DFT results

- hexagonal hafnium silicate [P-6m2]: r²SCAN+rVV10 theoretical band gap 5.17 eV; vs expt.: HfSiO4 (amorphous): band gap 6.0 eV
- rock-salt mercury telluride [Fm-3m]: HSE03 theoretical band gap 0.00 eV; vs expt.: HgTe (zincblende, F-43m): band gap 0.0 eV (298 K, zero-gap, direct)
- InGaSSe [P3m1], +3.6% biaxial strain in the (0001) plane, other dimensions held: HSE06@PBE theoretical band gap 0.28 eV
- rhombohedral NaBiO₂ [R-3m], (10-10) biaxial strain, ε∥ = +4.5%, ε⊥ = 0: PBE theoretical band gap 0.84 eV